formula, space group, system, measured, theory, formation energy per atom [eV atom⁻¹]
Ge3Sb3VZr2, P4/nmm, -, -, r2SCAN, -0.47
K2Pb8Rb5, R-3m, -, -, r2SCAN, -0.31
Li2Ni7Sr3, R-3m, spin polarisation off, -, r2SCAN, 0.07
NiH, Pm-3m, -, NiH (Fm-3m): formation enthalpy = -4.4 kJ/mol, PBE, 0.04
F13Ga2Rb3Zn2, I4/mmm, spin polarisation off, -, r2SCAN, -2.79
RbCdAs, P63/mmc, -, -, r2SCAN+rVV10, -0.51
NaLiLu2O4, I-4m2, -, -, HSE06, -2.93
Lu6O7S2, P-3m1, -, -, r2SCAN, -3.56
Li4O6TiZr, C2/m, -, -, r2SCAN, -2.90
AgAs3CrCs4, Pm, -, -, r2SCAN+rVV10, -0.48
Sr3Ir4Zn8, I4/mmm, -, -, r2SCAN+rVV10, -0.27
AuBiCa2, P21/m, -, -, PBE, -0.85